When BHCl2 on Ni(111) is calculated with r²SCAN+rVV10//rev-vdW-DF2 (remark: the same calculation in rev-vdW-DF2 missed its lab check on binding energies), the ΔG of adsorption at 200 °C and a pressure of 10 Pa, harmonic adsorbate model is -0.66 eV, the ΔG of adsorption at 300 °C and a pressure of 10 Pa, harmonic adsorbate model is -0.40 eV and the ΔG of adsorption at 400 °C and a pressure of 10 Pa, harmonic adsorbate model is -0.15 eV.
When Hdmap adsorbed on Ni-terminated δ-Ni2Si(100) (axes b < a < c) (Hdmap: 1-dimethylamino-2-propanol) is calculated with optB88-vdW//rev-vdW-DF2 (remark: the same calculation in rev-vdW-DF2 missed its lab check on binding energies), the ΔG of adsorption at 200 °C and a pressure of 10 Pa, harmonic adsorbate model is -0.37 eV, the ΔG of adsorption at 300 °C and a pressure of 10 Pa, harmonic adsorbate model is -0.08 eV and the ΔG of adsorption at 400 °C and a pressure of 10 Pa, harmonic adsorbate model is 0.21 eV.
We ran RPBE//rev-vdW-DF2 on atomic fluorine adsorbed on iridium (211) (remark: the same calculation in rev-vdW-DF2 missed its lab check on binding energies) and found that its ΔG of adsorption at 200 °C and a pressure of 10 Pa, harmonic adsorbate model is -2.78 eV, its ΔG of adsorption at 300 °C and a pressure of 10 Pa, harmonic adsorbate model is -2.58 eV and its ΔG of adsorption at 400 °C and a pressure of 10 Pa, harmonic adsorbate model is -2.37 eV.
We ran r²SCAN+rVV10//rev-vdW-DF2 on AlCl adsorbed on Mo(111) (remark: the same calculation in rev-vdW-DF2 missed its lab check on binding energies; some starts fell apart, so it may be short-lived) and found that its ΔG of adsorption at 200 °C and a pressure of 10 Pa, harmonic adsorbate model is -2.93 eV, its ΔG of adsorption at 300 °C and a pressure of 10 Pa, harmonic adsorbate model is -2.69 eV and its ΔG of adsorption at 400 °C and a pressure of 10 Pa, harmonic adsorbate model is -2.45 eV.
When SiH2I2 adsorbed on the Si-terminated HfSi(210) surface (b < c < a) is calculated with RPBE//rev-vdW-DF2 (remark: the same calculation in rev-vdW-DF2 missed its lab check on binding energies; some starts fell apart, so it may be short-lived), the ΔG of adsorption at 200 °C and a pressure of 10 Pa, harmonic adsorbate model is 0.38 eV, the ΔG of adsorption at 300 °C and a pressure of 10 Pa, harmonic adsorbate model is 0.65 eV and the ΔG of adsorption at 400 °C and a pressure of 10 Pa, harmonic adsorbate model is 0.92 eV.
When adsorbed SiHI3 on Si-terminated C54-TiSi2(111) is calculated with rev-vdW-DF2 (remark: this method missed its lab check on binding energies; some starts fell apart, so it may be short-lived), the ΔG of adsorption at 200 °C and a pressure of 10 Pa, harmonic adsorbate model is 0.67 eV, the ΔG of adsorption at 300 °C and a pressure of 10 Pa, harmonic adsorbate model is 0.94 eV and the ΔG of adsorption at 400 °C and a pressure of 10 Pa, harmonic adsorbate model is 1.20 eV.
We ran r²SCAN+rVV10//rev-vdW-DF2 on TiCl4 adsorbed on the Al-terminated (110) surface of γ-TiAl (remark: the same calculation in rev-vdW-DF2 missed its lab check on binding energies; the slab's lower magnetic state isn't used) and found that its ΔG of adsorption at 200 °C and a pressure of 10 Pa, harmonic adsorbate model is -1.28 eV, its ΔG of adsorption at 300 °C and a pressure of 10 Pa, harmonic adsorbate model is -1.01 eV and its ΔG of adsorption at 400 °C and a pressure of 10 Pa, harmonic adsorbate model is -0.75 eV.
When HN(CH3)2 on Ru(0001) is calculated with optB88-vdW//rev-vdW-DF2 (remark: the same calculation in rev-vdW-DF2 missed its lab check on binding energies), the ΔG of adsorption at 200 °C and a pressure of 10 Pa, harmonic adsorbate model is -0.14 eV, the ΔG of adsorption at 300 °C and a pressure of 10 Pa, harmonic adsorbate model is 0.11 eV and the ΔG of adsorption at 400 °C and a pressure of 10 Pa, harmonic adsorbate model is 0.36 eV.
We ran rev-vdW-DF2 on AlI3/RhAl(110) with mixed Al/Rh termination (remark: this method missed its lab check on binding energies; some starts fell apart, so it may be short-lived) and found that its ΔG of adsorption at 200 °C and a pressure of 10 Pa, harmonic adsorbate model is -1.73 eV, its ΔG of adsorption at 300 °C and a pressure of 10 Pa, harmonic adsorbate model is -1.47 eV and its ΔG of adsorption at 400 °C and a pressure of 10 Pa, harmonic adsorbate model is -1.20 eV.
When SiF2I2 on the Ru/Si-terminated CsCl-type RuSi(110) surface is calculated with rev-vdW-DF2 (remark: this method missed its lab check on binding energies; an adsorbed state has a lower form, perhaps behind a barrier), the ΔG of adsorption at 200 °C and a pressure of 10 Pa, harmonic adsorbate model is 0.44 eV, the ΔG of adsorption at 300 °C and a pressure of 10 Pa, harmonic adsorbate model is 0.70 eV and the ΔG of adsorption at 400 °C and a pressure of 10 Pa, harmonic adsorbate model is 0.96 eV.
When Rh(acac)(CO)2 adsorbed on Si-terminated MnP-type RhSi(011) (axes b < a < c) (acac: acetylacetonate) is calculated with rev-vdW-DF2 (remark: this method missed its lab check on binding energies), the ΔG of adsorption at 200 °C and a pressure of 10 Pa, harmonic adsorbate model is -1.50 eV, the ΔG of adsorption at 300 °C and a pressure of 10 Pa, harmonic adsorbate model is -1.21 eV and the ΔG of adsorption at 400 °C and a pressure of 10 Pa, harmonic adsorbate model is -0.91 eV.
When Al(N(CH3)2)2(EtCp) adsorbed on Al/Co-terminated CoAl(110) is calculated with rev-vdW-DF2 (remark: this method missed its lab check on binding energies), the ΔG of adsorption at 200 °C and a pressure of 10 Pa, harmonic adsorbate model is -1.71 eV, the ΔG of adsorption at 300 °C and a pressure of 10 Pa, harmonic adsorbate model is -1.36 eV and the ΔG of adsorption at 400 °C and a pressure of 10 Pa, harmonic adsorbate model is -1.00 eV.